DFT results

Formula & Space group & System & Functional & Computed largest E$_g$ near the Fermi energy [eV] & Computed energy separation between the highest filled and lowest empty states [eV] \\
\hline
BeCd$_3$Zn$_2$S$_6$ & #156 & neutral Zn-on-Cd antisite defect (Zn$_{\mathrm{Cd}}$) (site 2 of 3), 36-atom simulation cell & PBE0@PBE & 3.194 & 3.194 \\
InGa$_2$AlO$_6$ & #8 & neutral Ga vacancy (V$_{\mathrm{Ga}}$) (site 2 of 2), 30-atom simulation cell & PBE & 1.683 & 0.103 \\